DFT results

formula, symmetry, functional, result
CePuI4, No. 74, r2SCAN+U, mean net atomic charge of Ce from Bader analysis 1.53 e; mean net atomic charge of Pu from Bader analysis 1.40 e; mean net atomic charge of I from Bader analysis -0.73 e
K3CeU3S8, No. 166, r2SCAN+rVV10, mean net atomic charge of K from Bader analysis 0.82 e; mean net atomic charge of Ce from Bader analysis 1.84 e; mean net atomic charge of U from Bader analysis 2.00 e; mean net atomic charge of S from Bader analysis -1.29 e
Cs2NbI2Br4, No. 139, r2SCAN+rVV10, mean net atomic charge of Cs from Bader analysis 0.85 e; mean net atomic charge of Nb from Bader analysis 1.88 e; mean net atomic charge of I from Bader analysis -0.55 e; mean net atomic charge of Br from Bader analysis -0.62 e
CaLaY, I4mm, DFT (r2SCAN), mean net atomic charge of Ca from Bader analysis 0.91 e; mean net atomic charge of La from Bader analysis -0.38 e; mean net atomic charge of Y from Bader analysis -0.40 e